Simulation summary

silicon (001)-2x1 passivated with chlorine except at the sites involved, reaction SiH3Cl(g) → SiH3* + Cl* (dissociative adsorption) at the two atoms of one dimer (bare Si and bare Si), 2.36 nm² cell / r²SCAN+rVV10 / ZPVE correction to ΔE‡ referenced to the adsorbed reactants: -0.01 eV / zero-point vibrational energy (ZPVE) correction to the transition state energy with respect to the isolated reactants: 0.02 eV / zero-point vibrational energy (ZPVE) correction to the adsorption energy prior to reaction: 0.03 eV / zero-point correction to the reaction energy (from the separated reactants to the product): 0.03 eV